Calculated properties

## HfZrTaS6, atomically thin sheet
BEEF-vdW results
E_vac − E_F: 5.5 eV

## (11-20)-oriented CaLa2Ir surface (R-3m, No. 166), 6.2 Å film
BEEF-vdW results
E_vac − E_F: 3.0 eV

## (110)-oriented Ti3Ru surface (P4/mmm, No. 123), 4.3 Å film
HSE03 results
E_vac − E_F: 4.1 eV

## (001)-oriented NaCl-type gallium(II) telluride surface, 14.5 Å film
DFT-PBEsol results
remark: doubtful
E_vac − E_F: 4.6 eV

## Sr3In2Sn2 (Immm), (010) surface, 9.8 Å film
DFT (r2SCAN) results
E_vac − E_F: 3.3 eV

## ScTiNi2 (P4/mmm), (110) surface, 6.4 Å film
DFT (r2SCAN) results
E_vac − E_F: 3.7 eV

## CoAuAgSn2 (P3m1), (11-20) surface, 8.7 Å film
DFT-PBEsol results
remark: doubtful: the cells may differ in a second way, such as a distortion that only some of them made, so their differences needn't come from the stated change
E_vac − E_F: 4.4 eV

## Y5InTe4, slab cut parallel to the (001) plane, about 9 Å thick (on the ordered crystal's own axes)
hybrid DFT (HSE06) results
E_vac − E_F: 3.1 eV

## Ba8Ca (I4/mmm), (101) surface, 11.2 Å film
r2SCAN+SOC results
E_vac − E_F: 2.2 eV

## Y5CuGa4 (P4/mmm), (101) surface, 13.7 Å film
DFT-PBEsol results
E_vac − E_F: 3.6 eV

## (010)-oriented Mg2ZnSi surface (Amm2, No. 38), 9.7 Å film
BLYP results
E_vac − E_F: 3.8 eV

## (001)-oriented YNiGeSi surface (Cmcm, No. 63), 6.0 Å film
DFT-PBEsol results
E_vac − E_F: 4.2 eV

## WRu3Al2, slab cut parallel to the (110) plane, about 8 Å thick ({110} on the underlying cubic axes)
HISS results
E_vac − E_F: 5.0 eV

## (100)-oriented niobium tetratelluride surface (P4/mcc, No. 124), 13.0 Å film
r2SCAN+SOC results
E_vac − E_F: 4.9 eV

## (10-10)-oriented Pt2AuCu surface (R-3m, No. 166), 8.0 Å film
hybrid DFT (HSE06) results
remark: doubtful
E_vac − E_F: 5.3 eV

## (100)-oriented LaHf2Ir2 surface (I4/mmm, No. 139), 4.5 Å film
r2SCAN+SOC results
E_vac − E_F: 3.5 eV

## (101)-oriented NbRh surface (P4/mmm, No. 123), 6.8 Å film
TM results
E_vac − E_F: 4.7 eV

## CoNiGe (P-62m), (10-10) surface, 17.1 Å film
DFT (r2SCAN) results
E_vac − E_F: 4.7 eV

## (110)-oriented AuZnGe surface (F-43m, No. 216), 4.3 Å film
DFT (r2SCAN) results
E_vac − E_F: 4.6 eV

## Ca2Pd3, slab cut parallel to the (110) plane, about 9 Å thick, with La for the outermost Ca
optPBE-vdW results
E_vac − E_F: 3.5 eV

## (10-10)-oriented MoPd2Au2 surface (P-3m1, No. 164), 9.7 Å film
r2SCAN+SOC results
E_vac − E_F: 4.8 eV

## (11-20)-oriented Zr2NiAsP surface (P6_3/mmc, No. 194), 5.7 Å film
BEEF-vdW results
E_vac − E_F: 4.3 eV

## Co2AlSi (Fm-3m), (110) surface, 7.9 Å film
DFT-PBEsol results
E_vac − E_F: 4.9 eV

## LaNiAl4Ge2 (R-3m), (10-10) surface, 3.6 Å film
DFT-PBEsol results
E_vac − E_F: 4.3 eV